Calculated properties

HSE06 gives the point defect Ga_Sb in Pt2PdSb2 (R-3m) (1 in every 14 substituted) (remark: doubtful) a substitutional energy of 0.04 eV. PBEsol predicts that the point defect Ni_Zn in Zn2RuZr3 (P-3m1) (1 in every 12 substituted) has a substitutional energy of -0.23 eV. HSE06 gives the point defect Ru_Ni (site 1 of 3) in Ni3Pt5Si8 (Pm) (1 in every 6 substituted) (remark: doubtful: it includes the strain energy of another functional's geometry) a substitutional energy of -0.84 eV. PET-OMat-S+D3(BJ) (machine-learned potential) gives the point defect S_Se (site 4 of 8) in Zn3HgCd4Se8 (P3m1) (1 in every 24 substituted) a substitutional energy of -0.36 eV. LDA predicts that Ge substituting for P (site 2 of 2) in Al3PSb2 (P3m1) (1 in 8) (remark: doubtful: it includes the strain energy of another functional's geometry) has a substitutional energy of 1.26 eV. PBEsol predicts that the point defect Al_Hg in HgCu2I4 (P-42m) (1 in every 4 substituted) has a substitutional energy of 0.01 eV. LDA gives the point defect In_Cd in ilmenite-type SnCdO3 (1 in every 8 substituted) (remark: doubtful: it includes the strain energy of another functional's geometry) a substitutional energy of -0.63 eV. LDA predicts that the point defect Ge_Al (next to 6 Ca and 3 Mg) in AlMgCa (P-62m) (1 in every 9 substituted) (remark: doubtful: it includes the strain energy of another functional's geometry) has a substitutional energy of -1.31 eV. WC predicts that the point defect As_Se in Zn4SeTe3 (P-43m) (1 in every 4 substituted) (remark: doubtful) has a substitutional energy of 1.53 eV. HSE06 gives Pd substituting for Ta in Ta2O5 (Cmmm) (1 in 8) a substitutional energy of 12.24 eV. r²SCAN+SOC gives the point defect Re_Ge in A15 Mo3Ge (Pm-3n) (1 in every 8 substituted) (remark: doubtful: it includes the strain energy of another functional's geometry) a substitutional energy of 1.31 eV. HSE06 gives the point defect Hf_Ta in Ru5Nb3Ta2 (P2/m) (1 in every 6 substituted) (remark: doubtful: the cell isn't fully relaxed) a substitutional energy of -0.40 eV. r²SCAN+D3(BJ) gives the point defect Cl_Te (site 4 of 4) in SnHfS2Te2 (P3m1) (1 in every 12 substituted) a substitutional energy of -1.27 eV. PBEsol predicts that the point defect Te_As (site 1 of 2) in Ga2In2PAs3 (C2) (1 in every 12 substituted) (remark: doubtful) has a substitutional energy of 0.53 eV. PET-OMat-S+D3(BJ) (machine-learned potential) gives Hf substituting for Zr in ZrPdSi (Pnma) (1 in 8) a substitutional energy of 0.21 eV. PBEsol predicts that the point defect Fe_Co in HfCo2Si2 (I4/mmm) (1 in every 10 substituted) has a substitutional energy of 0.24 eV. PBEsol gives Tl substituting for Al (site 1 of 2) in Rh5InAl4 (P4/mmm) (1 in 16) a substitutional energy of 3.36 eV. PBEsol predicts that C substituting for Ge in GeSi7 (P2/c) (1 in 4) has a substitutional energy of 1.06 eV. rVV10 predicts that the point defect Sb_Bi in BiCa2AsO6 (Cmc21) (1 in every 4 substituted) (remark: doubtful: it includes the strain energy of another functional's geometry) has a substitutional energy of -0.15 eV. BEEF-vdW gives Au substituting for Ag in Sr4Ag (R-3m) (1 in 7) (remark: doubtful: it includes the strain energy of another functional's geometry) a substitutional energy of -1.23 eV. HSE06+D3(BJ) gives the point defect Bi_Mo (site 1 of 2) in Mo2TaZrS8 (Pmm2) (1 in every 4 substituted) a substitutional energy of 4.13 eV. PBEsol gives the point defect Se_P in In4PAs2Sb (P-4m2) (1 in every 4 substituted) a substitutional energy of -0.21 eV. r2SCAN predicts that the point defect Co_B (site 4 of 4) in B3Si (Imma) (1 in every 48 substituted) (remark: doubtful: the cell isn't fully relaxed) has a substitutional energy of 2.59 eV. HSE06 predicts that the point defect S_P (next to 1 Al and 3 Ga) in AlGa2BP4 (P3m1) (1 in every 16 substituted) has a substitutional energy of 0.58 eV. LDA gives the point defect Sb_Mn in Ni3MnS4 (P-43m) (1 in every 4 substituted) (remark: doubtful: it includes the strain energy of another functional's geometry) a substitutional energy of 5.19 eV. MACE-MPA-0 (machine-learned potential) predicts that the point defect Li_Ga in GaZr4Si (I422) (1 in every 4 substituted) has a substitutional energy of 2.17 eV. PET-OMAD-S (machine-learned potential) gives the point defect Sn_As (5-fold site) in PdIrLaAs2 (P4/nmm) (1 in every 16 substituted) a substitutional energy of 0.22 eV. r2SCAN gives the point defect Bi_Ge in PdGeS3 (C2/m) (1 in every 6 substituted) (remark: doubtful: it includes the strain energy of another functional's geometry) a substitutional energy of 1.68 eV. BEEF-vdW gives the point defect Pd_Co in InPt6Co (Pmmm) (1 in every 4 substituted) (remark: doubtful: it includes the strain energy of another functional's geometry) a substitutional energy of 0.25 eV. r2SCAN gives the point defect Li_Zn (5-fold site) in SnZn3Pt4Ca2 (P-4m2) (1 in every 12 substituted) a substitutional energy of 0.42 eV. HSE06 gives Pb substituting for Si in Ca2Pd6Si (R-3m) (1 in 4) a substitutional energy of 2.61 eV. optPBE-vdW gives the point defect Mo_Mn (14-fold site) in Mn12Th (I4/mmm) (1 in every 24 substituted) (remark: doubtful: it includes the strain energy of another functional's geometry) a substitutional energy of 0.05 eV.